Calculated properties

ZnAg2SiSe3S (Pmn2_1, orthorhombic)
functional: GGA-PBEsol
ΔE_f: -0.38 eV atom⁻¹

lead magnesium tin telluride (PbMgSnTe3) (Imm2, orthorhombic)
functional: HSE06
computed band gap: 0.36 eV

AuCu (Pm-3m)
functional: PBEsol+SOC
remark: doubtful
average band velocity magnitude at E_F: 10.47 10⁵ m/s

Ag2CdSnS2Se2 (Fmm2)
functional: r²SCAN
theoretical density: 5.294 g/cm^3
average nearest-neighbor distance: 2.506 Å
lattice parameter along the a axis: 8.201 Å
b-axis length: 8.413 Å
c-axis length: 12.16 Å
⟨d_NN⟩ (Sn site, 4-fold coordination): 2.493 Å

ZnTi4C2Sb (P-6m2, hexagonal)
functional: PET-OMat-S (machine-learned potential)
remark: without LO-TO splitting
highest phonon wavenumber at q = 0 (without LO–TO splitting): 608 cm^-1

intermetallic PdAl (R-3m, rhombohedral)
functional: r²SCAN
volume per atom: 14.2 A^3/atom

Ga4Au4Sc2YLa (C2/m, monoclinic)
functional: PET-MAD-S 1.6 (machine-learned potential)
Hill shear modulus: 39.66 GPa
polycrystalline Young's modulus (Hill): 103.2 GPa
Γ-point frequency of the computational cell's topmost phonon branch: 217.8 cm^-1
mixing energy relative to YScAu2Ga2 and LaScAu2Ga2 in the P-3m1 structure: 10.62 meV per atom
polycrystalline Poisson's ratio ν (Hill average): 0.301
polycrystalline longitudinal sound velocity: 3.842 km/s

gold aluminum sulfide (AuAlS2) (P2/c, monoclinic)
functional: HSE06
smallest first-neighbour distance of sulfur: 2.336 Å
longest S–neighbour distance in the first coordination sphere: 2.482 Å

intermetallic La5YAu4In2 (I4mm, tetragonal)
functional: PET-OMat-S (machine-learned potential)
volume per atom: 27.7 A^3/atom

AgCuAl2S4 (I-42m)
functional: r²SCAN+rVV10
volume per atom: 19.5 A^3/atom

brownmillerite In2Sr2O5, uniaxially strained by -1.6% along [100]
functional: DSH
computed band gap: 3.65 eV

hafnium nickel silicide (HfNiSi4) (C2/m, monoclinic)
functional: AM05
density of electronic states g(E) within roughly 0.4 eV on either side of the Fermi level: 0.352 states/eV per atom

niobium nitride (Nb4N5) (I4/m, tetragonal)
functional: HSE06
density of electronic states g(E) within roughly 0.2 eV on either side of the Fermi level: 0.153 states/eV per atom

RbGaBiH (P3m1)
functional: r²SCAN
remark: doubtful
average Ga nearest-neighbor distance: 1.633 Å

intermetallic Ca3Zn (Pm-3m, cubic)
functional: HISS
computed band gap: 0.00 eV

Sc2Se2Te (Immm, orthorhombic)
functional: WC
volume per atom: 25.8 A^3/atom

intermetallic RuPd3 (Pm-3m, cubic)
functional: GGA-PBEsol
ΔE_f: 0.20 eV atom⁻¹

LiTi2As3 (P-4m2)
functional: PET-OMat-S (machine-learned potential)
lowest zone-center optical phonon frequency (negative if imaginary): 78.71 cm^-1

ZnCu2SiS2Se2 (Fmm2, orthorhombic)
functional: HSE06
computed min. direct gap: 1.968 eV

Al5PAs4 (I-4, tetragonal)
functional: r²SCAN
harmonic average of the effective mass of holes over crystal directions: 0.288 m₀

hafnium oxysulfide (P4/nmm, tetragonal)
functional: B1WC
computed band gap: 1.98 eV

intermetallic Nb2Au (I4/mcm, tetragonal)
functional: mTASK
density of electronic states g(E) within roughly 0.2 eV on either side of the Fermi level: 0.803 states/eV per atom

silver zinc indium selenide (AgZn2InSe4) (I-42m, tetragonal)
functional: HSE06
volume per atom: 25.6 A^3/atom

K2CdZnP2 (P-6m2)
functional: PET-OMat-S (machine-learned potential)
ΔE_f: -0.38 eV atom⁻¹